First-principles data

Compound & Symmetry & System & Method & Remark & Result \\
\hline
hydrogenated amorphous silicon carbonitride (SiCN:H) with 39% H (modelled as Si36N22C28H54) & - & reaction Si-C + HF → Si-F + H-C of one molecule with one Si-C bond, at one 1.92 Å bond picked for a low transition state, with the attacked Si bonded to 2 N and 2 C, and the leaving C to 1 H and 3 Si at angles of 93°, 102° and 146° to the bond & PBE0-D3(BJ) on r2SCAN+rVV10 geometries & not checked against measurements; the glass is a bond-switching model & energy of the molecule beside the bond before it reacts (relative to the free gas and the empty glass) -0.31 eV \\
CH4 adsorbed on bare Cu(100) & - & coverage 0.99 per nm², intact & r2SCAN+rVV10 & - & deformation energy of the surface 0.00 eV; deformation energy of the adsorbate 0.00 eV; interaction energy of the deformed adsorbate and surface -0.17 eV; nonlocal dispersion term of the adsorption energy -0.11 eV; zero-point energy change on adsorption 0.00 eV; highest harmonic wavenumber of the adsorbate 3134 cm-1 \\
phosphosilicate glass with one P to eight Si (modelled as Si32P4O74) & - & reaction P-O + H2O → P-OH + H-O of one molecule with one P-O bond, at one 1.57 Å bond picked as typical, with the attacked P bonded to 4 O, and the leaving O to 1 P and 1 Si at an angle of 132° to the bond & r2SCAN+rVV10 & this method missed its lab check on reaction energies; the glass is a bond-switching model & reaction energy (from the free gas and the empty glass, negative if favourable) -0.03 eV \\
CH$_{3}$CH$_{2}$I adsorbed on a (0001) ruthenium surface already carrying 1.9 ethylcyclopentadienyl ligands per square nanometer & - & surface cell area 1.59 nm² & rev-vdW-DF2 & this method missed its lab check on clean surfaces & adsorption energy (negative if bound) -1.24 eV \\
Al$_{3}$Zr (zirconium trialuminide) & No. 139 & jump of one host Al atom into a neighboring Al vacancy, tI16 Al3Zr-type cell, Al on 4d to an equivalent Al position, separation 2.83 Å, jump vector (-0.5, -0.5, 0) in units of the lattice vectors & LAK + a wind-force scattering model & the same calculation in r2SCAN missed its lab check; its sign is often wrong in transition metals & electron-wind coefficient K, the wind's effective charge times the resistivity (negative if pushed along the electron flow) (current along the jump) -53 μΩ cm \\
splitting of chemisorbed CH$_{3}$N into adsorbed CH$_{2}$N and a hydrogen adatom on Al-terminated Al$_{3}$Ta(110) & - & - & harmonic transition-state theory on rev-vdW-DF2 & this method missed its lab check on barriers & log10 of the forward rate constant in s⁻¹ (200 °C) 1.5; log10 of the forward rate constant in s⁻¹ (300 °C) 3.5; log10 of the forward rate constant in s⁻¹ (400 °C) 5.0; log10 of the backward rate constant in s⁻¹ (300 °C, per site at unit coverages) 11.5 \\
low-k OSG Si-O scission by HF with H$_{3}$PO$_{4}$ (aqueous, cluster model Si(OSiH$_{3}$)$_{2}$(CH$_{3}$)-OSiH$_{3}$) & - & 3 additional explicit water molecules, 1 M preassociated etchant, associative pathway & ωB97M-V/C-PCM//B3LYP-D4 & this method missed its lab check; the change with temperature is unreliable & log10 of the Eyring rate per bond in s⁻¹ (80 °C, 1 mol/L of preassociated etchant) -1.2; log10 of the Eyring rate per bond in s⁻¹ (160 °C, 1 mol/L of preassociated etchant) -0.5 \\
dissociative electron attachment to gas-phase NCl$_{2}$Br giving NCl$_{2}$⁻ (a weakly bound complex of fragments) + Br & - & - & r2SCAN-D4//ωB97X-D3(BJ) & not checked against measurements & thermochemical threshold energy at 0 K -1.22 eV \\
a free-standing (111) film of 5 cation layers cut from non-polar orthorhombic (Pbcn) HfO2 & - & indexed on a 4.9 × 5.7 × 5.2 Å cell, in-plane lattice relaxed, with areas as cut, bare & r2SCAN on r2SCAN+rVV10 geometries & not checked against measurements; the film left that phase as it relaxed, and what it became depends on the search & excess energy per surface area (mean of both faces, relative to the crystal) 1.143 J/m²; energy relative to the bulk monoclinic (P21/c) phase 436.0 meV per cation; magnitude of the difference between its faces' vacuum levels 0.01 eV \\
amorphous Ta2O5 with 4.7 OH per nm² & - & reaction O-H* + MoO2Cl2 → O-MoOCl2(OH)* at a full inhibitor layer of acetic acid (bound by AcOH + OH* → C2H3O2* + H2O; 3.9 per nm²), less one molecule per cell,, 1.27 nm² cell & ωB97M-V//r2SCAN+rVV10 & not checked against measurements; one patch of a glass that a learned potential made; other bonds change too; the slab has a lower form & reaction energy (from the separated reactants to the adsorbed products) -1.09 eV \\
amorphous WO$_{3}$ with 4.1 × 10¹⁴ OH/cm² (model of W native oxide) & - & reaction O-H* + Hf(MeCp)2Me(OMe) → O-Hf(MeCp)2Me* + MeOH (Hf(MeCp)2Me(OMe) = methoxo(methyl)bis(methylcyclopentadienyl)hafnium), 1.46 nm² supercell & ωB97M-V//r2SCAN+rVV10 & not checked against measurements; one patch of a glass that a learned potential made & reaction energy (from the separated reactants to the adsorbed products) -1.60 eV; reaction energy (from the separated reactants to the separated products) -0.96 eV; desorption energy of the gaseous product 0.64 eV \\
W3 supported on H-capped Si(110), with a single H atom per top-layer Si atom & - & lowest energy found, reactions with the surface allowed & GGA-PBEsol & the same calculation in r2SCAN+rVV10 missed its lab check; it reacts with the surface, and a lower structure may well be missing & binding energy per atom against isolated adatoms (positive if bound) 0.48 eV; energy per atom relative to the bulk metal 2.39 eV; binding energy per atom against free atoms (positive if bound) 6.76 eV \\